Computed values

crystal & system & theory & remark & ⁹¹Zr isotropic hyperfine coupling constant [MHz] \\
\hline
m-zirconium oxide & Ga–Ge defect pair (Ga_Zr–Ge_Zr), charge 0, spin 1/2, about C1 symmetry, nucleus: Zr with 7 O at 2.02 to 2.37 Å, 2.37 Å from the atom with the most spin & r²SCAN on HSE06 geometries & a lower, rearranged state exists; the isotropic part is numerically unsure by about 3 MHz; the isotropic part lacks core polarization; in a test radical the isotropic part was over 25% off the all-electron value & -5.29 \\